Computed values

LDA on r2SCAN geometries predicts that the intrinsic stacking fault on (111) in CdS in F-43m has a potential energy offset for electrons across the fault, cation-face side minus anion-face side of 0.060 eV.
transition-state theory on optB88-vdW//r2SCAN+rVV10 predicts that the reaction O-H* + HfI4 → O-HfI3* + HI at a full inhibitor layer of ethanol (bound by EtOH + OH* → C2H5O* + H2O; 5.9 per nm²) on amorphous HfO2 surface with an OH density of 6.7 nm⁻² (1.19 nm² cell, gas at 10 Pa) (remark: not checked against measurements; a lower path may exist; an unconfirmed saddle; one patch of a glass that a learned potential made; the separated products may be too high; with estimated vibrations) has a log10 of net reaction events per site per second at 150 °C, disregarding competing reactions of -4.3, a log10 of net reaction events per site per second at 250 °C, disregarding competing reactions of -3.9 and a log10 of net reaction events per site per second at 350 °C, disregarding competing reactions of -3.6.
BEEF-vdW on rev-vdW-DF2 geometries predicts that an ordered monolayer of the alkyne C6H10 (R-C≡CH → RCC* + ½ H2, R = butyl) on clean Mo(110) (remark: not checked against measurements; a small difference, which magnifies errors) has a grafting energy per additional molecule between grafting densities of 3.58 and 4.09 nm⁻² (negative = favourable) of -2.4 eV and a grafting energy per additional molecule between grafting densities of 4.09 and 4.77 nm⁻² (negative = favourable) of -2.8 eV.
PBEsol on r2SCAN+rVV10 geometries gives rutile TiO2 ((001) film strained 50% of the way to the lattice of WO2, space group I-4, the ideal rutile cell's axes a ≤ b) (remark: not checked against measurements) a mean Ti Born charge Z* parallel to a of 5.47 e, an average Born effective charge of Ti along the b axis of 5.47 e, an average Born effective charge of Ti along the c axis of 7.47 e, a mean O Born charge Z* parallel to a of -2.73 e, an average Born effective charge of O along the b axis of -2.73 e and an average Born effective charge of O along the c axis of -3.74 e.
RPBE ΔSCF on r2SCAN+rVV10 geometries gives a Br atom (bonded to Hf, and to 3 Ru of the surface; one of 2 alike) of intact adsorbed HfBr4 on clean Ru(0001) (coverage 0.99 per nm²) (remark: its lab check passed, but had no case like this) a Br 3d5/2 BE (vs. EF, one-point calibration to experiment) of 69.75 eV.
r2SCAN+rVV10//rev-vdW-DF2 gives the reaction RhCl(CO)* → RhCl* + CO* on Rh(111) precovered with 7.9 O per nm² (1.01 nm² cell) (remark: the same calculation in rev-vdW-DF2 missed its lab check on clean surfaces' barriers; the barrier may be too high, as the path starts above the reactants' lowest state; the layer rearranges into a higher form than its reference, and a lower one may exist; the search may have missed a lower arrangement of the layer; the slab's lower magnetic state isn't used) a change in transition-state energy from the clean surface, with both energies relative to the gas of 2.20 eV.
rev-vdW-DF2//r2SCAN+rVV10 gives the reaction [C4H9O3P]H* + HfCl4 → [C4H9O3P]HfCl3* + HCl at a full inhibitor layer of butylphosphonic acid (bound by BuPO3H2 + OH* → PC4H10O3* + H2O; 3.4 per nm²) on amorphous MoO3 surface bearing 4.1 OH groups per square nanometer, a model of the native oxide on Mo metal (1.46 nm² cell) (remark: not checked against measurements; a structure isn't fully relaxed; from a constrained structure, not a true saddle; one patch of a glass that a learned potential made) an activation energy Ea referenced to the adsorbed state of 0.23 eV.
binary-encounter-Bethe (BEB) theory on Hartree-Fock orbitals with an ωB97M-V threshold predicts that gaseous ZrF4(NHMe2) (name: (dimethylamine)tetrafluorozirconium) (remark: not checked against measurements; Hartree-Fock's electronic state may differ from DFT's) has an electron-impact TICS at 100 eV of 14.0 Å², an electron-impact TICS at 200 eV of 12.4 Å², an electron-impact TICS at 500 eV of 7.92 Å² and an electron-impact TICS at 1000 eV of 4.98 Å².
r2SCAN + a Boltzmann size-effect model gives titanium carbosilicide MAX phase ((0001) top surface, current in that plane and perpendicular to [11-20], single crystal with fully diffuse surfaces) (remark: not checked against measurements; its bulk resistivity comes from a calculation that missed its lab check) a resistivity of a 5 nm wide square wire at 295 K of 42.0 uOhm cm, a resistivity of a 10 nm wide square wire at 295 K of 29.7 uOhm cm and a resistivity of a 20 nm wide square wire at 295 K of 23.4 uOhm cm.
RPBE predicts that N at the coincidence interface of Mo(110) with N-terminated WC-type TaN(0001) (one solute atom per 1.05 nm², matched at 15:14 surface cells, rotated by 0.4°, TaN strained by 1.4% and -0.7%) (remark: the same calculation in r2SCAN missed its lab check; an idealized interface, with no sites tried inside the TaN; the fracture surfaces are metastable) has a change in ideal work of separation per segregant atom, Rice-Wang thermodynamic model, segregant on the TaN fracture surface (negative if embrittling) of 1.91 eV.
scalar-relativistic r2SCAN predicts that a single gas-phase pair of neutral B and Sb atoms (lowest electronic state found, positive if the Sb end is positive) has a dipole moment with the atoms 0.9 Å apart of 0.89 D, a dipole moment with the atoms 1 Å apart of 1.08 D, a dipole moment with the atoms 1.1 Å apart of 1.04 D, a dipole moment with the atoms 1.2 Å apart of 0.83 D, a dipole moment with the atoms 1.3 Å apart of 0.58 D and a dipole moment with the atoms 1.4 Å apart of 0.37 D.
r2SCAN+rVV10//rev-vdW-DF2 gives TiCpN adsorbed on N/Ti-terminated TiN(100) (remark: the same calculation in rev-vdW-DF2 missed its lab check) an E_f (vs. Ti(s), CH4(g), NH3(g), H2(g)) of 4.72 eV.
r2SCAN+rVV10 predicts that Co-doped, O-deficient tetragonal Hf0.5Zr0.5O2 (P42/nmc) with Co on 3.12% of cation sites and compensating vacancies on 1.56% of O sites (stress-free, one quasi-random Zr16Hf15CoO63 cell) (remark: this method missed its lab check; the cell is held, and may deform if free) has a mean strain-clamped static permittivity, electronic plus ionic of 61.4, a smallest principal static relative permittivity, strain-clamped of 18.9, a second-largest principal static permittivity at constant strain of 77.7 and a maximum principal static dielectric constant, strain-clamped of 87.6.
rev-vdW-DF2 predicts that one Fe atom on free-standing monolayer 1H-NbS2 with one S vacancy in the upper face (where it lands from below) (remark: the same calculation in r2SCAN+rVV10 missed its lab check) has an atom height above the monolayer mid-plane of -1.95 Å.
r2SCAN+rVV10 gives the reaction Si-N + H2O → Si-OH + H-N of one molecule with one Si-N bond in amorphous SiBCN with 8% H (modelled as Si28B24N54C8H10) (at one 1.72 Å bond picked as typical, with the attacked Si bonded to 3 N and 1 C, and the leaving N to 1 B and 2 Si at angles of 108° and 117° to the bond, in the product) (remark: the glass is a bond-switching model; other bonds change too; the attacked bond doesn't fully break) a leaving-group distance d(Si–N_lg) at the attacked Si of 1.99 Å, a distance between the attacked Si and the O of the molecule of 1.85 Å, a distance between the O of the molecule and the transferred H of 3.10 Å and an interatomic distance between the departing N and the migrating H of 1.02 Å.
rev-vdW-DF2 gives an adlayer of NH on Al/Ni-terminated NiAl(110) (0.94 nm² cell) (remark: not checked against measurements; the surface itself rearranges) an E_f per adsorbate at 10.7 nm⁻² (average, referenced to NH3(g) and H2(g)) of -0.24 eV and an E_f per adsorbate at 12.8 nm⁻² (average, referenced to NH3(g) and H2(g)) of -0.09 eV.
ωB97M-V/C-PCM//B3LYP-D4 predicts that the oxidative reaction of HOCl with the Si–H bond of the silicon model cluster Si(SiH3)3–H in aqueous medium (3 further explicit waters, etchant at 1 mol/L, one-step oxidation) (remark: this method missed its lab check) has a relative Gibbs energy of the pre-reactive complex (25 °C, separated reactants as zero) of 33.2 kJ mol⁻¹, a Gibbs energy of the transition state relative to the separated reactants (Si-O forms, H-O forms, Si-H breaks, O-Cl breaks and 2 H transfers, 25 °C) of 152.8 kJ/mol and a ΔG(separated reactants → product complex) at 25 °C of -304.3 kJ mol⁻¹.
CCSD(T)//ωB97X-D3(BJ) gives the gas-phase dissociative ionization e⁻ + IrOBr2 → IrBr2 + O⁺ + 2 e⁻ (remark: not checked against measurements; a large triples correction) a thermodynamic threshold (T = 0 K) of 17.86 eV.
transition-state theory on rev-vdW-DF2//r2SCAN+rVV10 predicts that trichloro(cyclopentadienyl)hafnium adsorbed on a full inhibitor layer of (dimethylamino)trimethylsilane (bound by SiMe3(NMe2) + H* → SiC3H9* + C2H7N; 2.8 per nm²) on amorphous SiO2 surface with an OH density of 4.1 nm⁻² (1.45 nm² cell, gas at 10 Pa) (remark: not checked against measurements; one patch of a glass that a learned potential made; the slab has a lower form; with estimated vibrations) has a log10 of the equilibrium fractional coverage by the intact molecule at 250 °C, ignoring reactions of -10.0.
unimolecular rate theory on CCSD(T)//PBE0-D3(BJ) predicts that gaseous WF5 (10 Pa in 100 Pa of N2) (remark: the same calculation in ωB97M-V missed its lab check on main-group rates) has a log10 of an upper bound on the summed rates of all one-step unimolecular decomposition channels in s⁻¹ at 100 °C of -45.1, a log10 of an upper bound on the summed rates of all one-step unimolecular decomposition channels in s⁻¹ at 200 °C of -32.2, a log10 of an upper bound on the summed rates of all one-step unimolecular decomposition channels in s⁻¹ at 300 °C of -23.7 and a log10 of an upper bound on the summed rates of all one-step unimolecular decomposition channels in s⁻¹ at 400 °C of -17.8.
r2SCAN+rVV10 predicts that 5-layer MoS2 with AbA BcB AbA BaB AbA stacking (sites lettered from the bottom, anions in capitals) has a lattice constant (fixed at the monolayer value) of 3.171 Å.
RPBE//r2SCAN+rVV10 gives the reaction 1/2 O2(g) → O(surface) on platinum (111) surface, bare before adsorption, with 22.5 × 10¹⁴ O atoms/cm² adsorbed (0.80 nm² cell) (remark: r2SCAN+rVV10 missed its lab check; a rebuilt layer, which a real surface needn't reach; r2SCAN+rVV10's magnetism here may be an artefact) a mean differential reaction energy over the range from zero to this coverage of -0.45 eV and an incremental reaction energy, averaged from 15.0 per nm² up to this coverage of -0.54 eV.
PBEsol gives interstitial Al in AlOs in Pm-3m (remark: the same calculation in r2SCAN missed its lab check on diffusion in compounds; a lower path may exist) a migration energy ΔEm of 0.35 eV and a sum of defect formation energy and migration barrier, stoichiometric crystal at 300 °C of 6.23 eV.
r2SCAN-D4//ωB97X-D3(BJ) predicts that gaseous Mo(NtBu)(NH2)⁺ (triplet, cation of: amido(tert-butylimido)molybdenum) (remark: the singlet is spin-contaminated, so the true gap is probably about twice this) has an electronic energy of the singlet state with respect to the triplet state of 0.32 eV.